[HISS] Al₂PAs(110) surface (I4̄2d), 3.9 Å film: computed minimum direct energy gap = 3.231 eV
[DFT-PBEsol] AlLi₂BSe₄ (C2) (remark: doubtful: it relaxed to a cell whose proportions differ from the given one's by over 8%): mean atomic volume = 20.4 Å³/atom
[PET-OMat-S (machine-learned potential)] Ga₄In₄S₃Se₅ (P3m1), neutral Ga vacancy (next to 1 In and 3 S), 48-atom cell, from the pure elements (remark: doubtful: it includes the strain energy of another functional's geometry): formation energy E_f = 2.03 eV
[SevenNet-0+D3(BJ) (machine-learned potential)] GaInPSb (Pmm2), neutral Sb antisite on the Ga site (next to 2 P and 2 Sb), 32-atom cell, from the pure elements: formation energy E_f = 1.00 eV
[MACE-MPA-0 (machine-learned potential)] Fe4RhPd4 (I4/mmm), neutral Pd-on-Fe antisite, 27-atom cell, from the pure elements: formation energy E_f = -0.20 eV
[SCAN] SnRhIr (Pnma): electronic density of states near the Fermi level (within about 0.4 eV) = 0.599 states/eV per atom
[DFT-r2SCAN] Mg₃Hg₂STe₂Se₂ (Pm) (remark: doubtful: the gap is so narrow that the bands may be inverted): harmonic mean of the directional hole effective masses = 0.187 m₀
[DFT-r2SCAN] Ge₇Si₂C₃ (Cm), neutral C vacancy (site 2 of 3), 36-atom cell: electronic density of states near the Fermi level (within about 0.4 eV) = 0.152 states/eV per atom
[EAM (force field)] FePd3Pt (Cm): mean atomic volume = 14.0 Å³/atom
[DFT-HSE06] RhCrTi₂(110) surface (P4/mmm), 4.2 Å film: computed energy band gap = 0.00 eV
[DFT-HSE06] AuTi₃N₂ (P6₃/mmc), neutral Au vacancy, 48-atom cell, from the pure elements (remark: doubtful: it includes the strain energy of another functional's geometry): formation energy E_f = 2.07 eV
[DFT-r2SCAN] CoPt2Ni (Pmm2), neutral Pt vacancy (next to 4 Co, 2 Ni and 6 Pt), 32-atom cell: mean outward displacement of first-shell atoms from the defect site = -0.056 Å, largest host-atom relaxation distance = 0.130 Å
[DFT-PBEsol] Ag3Cu2Al2 (R3m): electronic density of states near the Fermi level (within about 0.4 eV) = 0.292 states/eV per atom
[LDA+U] nickelous oxide (I4/mmm): magnetic moment = 1.00 μB per atom
[DFT-HSE06] TiInNaF₆ (P312), Cl replacing F, 1 in 18: computed widest DOS gap near the Fermi level E_F = 3.538 eV, computed energy gap between occupied and unoccupied states = 3.538 eV
[DFT-r2SCAN] Al₄Ru₅Mn (P4/mmm), neutral Ru vacancy (site 2 of 3), 40-atom cell, from the pure elements (remark: doubtful): formation energy E_f = 2.08 eV
[DFT (LDA)] InBSb₂ (P3m1): electronic density of states near the Fermi level (within about 0.4 eV) = 0.245 states/eV per atom
[optB88-vdW] Sn₂Ru₃S₂ (R3̄m): electronic density of states near the Fermi level (within about 0.4 eV) = 1.027 states/eV per atom
[DFT-r2SCAN] Co₂Fe(110) surface (C2/m), 6.8 Å film (remark: doubtful: this method may have relaxed the cell to another structure than the given one): magnetic moment = 2.28 μB per atom
[DFT (LDA)] LaSeO₃F(010) surface (P1̄), 13.4 Å film: ionization energy = 5.63 eV
[DFT-PBEsol] Ca2ZnCdAs2 (P2/m): CBM effective mass = 0.30 m₀
[MACE-MPA-0 (machine-learned potential)] Pd2GeSi (P4mm), Pt substituting for Pd (10-fold site), 1 in 16: ΔE_sub = -0.06 eV
[DFT-HSE06] ZnPdTi₂ (F4̄3m), Mn replacing Ti (next to 4 Pd and 4 Ti), 1 in 16: electronic density of states near the Fermi level (within about 0.4 eV) = 0.539 states/eV per atom, spin polarization near the Fermi level = 31.54 %, net μ_spin per cell = 23.73 μB, highest spin magnetic moment among all atomic sites = 4.330 μB
[DFT-r2SCAN] CoNi2Sn4 (C2/m), (001) surface, 5.0 Å film: workfunction = 4.24 eV
[DFT-r2SCAN] EuPtGe (P213), La substituting for Eu, 1 in 8: ΔE_sub = -0.36 eV
[DFT (LDA)] Al₄Ag₅ (I4/mmm): electronic density of states near the Fermi level (within about 0.2 eV) = 0.353 states/eV per atom
[vdW-DF2] InPt₂Mg, (100)-cut slab, about 8 Å thick ({110} on the underlying tetragonal axes), with Al for the outermost In: electronic density of states near the Fermi level (within about 0.2 eV) = 0.401 states/eV per atom
[DFT-PBEsol] HfCuP₂ (P4/nmm), Ag replacing Cu, 1 in 8: electronic density of states near the Fermi level (within about 0.4 eV) = 0.288 states/eV per atom
[PBEsol+DMFT] Ni₂PdFeMn₂ (P4mm): largest lasting magnetic moment of any d shell in the paramagnetic regime = 3.766 μB, largest instantaneous d-shell moment m_inst = 3.878 μB
[AM05] ZnCdMgO₃ (C2/m), neutral Cd antisite on the Zn site, 36-atom cell, from the pure elements (remark: doubtful: it includes the strain energy of another functional's geometry): formation energy E_f = 1.07 eV
[MACE-MPA-0 (machine-learned potential)] HfMn6Ge6 (P6/mmm), neutral Mn-on-Ge antisite (site 1 of 3), 39-atom cell, from the pure elements: formation energy E_f = 0.90 eV
[WC] MgCdHf2Ti2O10 (Cm) (remark: doubtful: it includes the strain energy of another functional's geometry): E_form = -3.06 eV per atom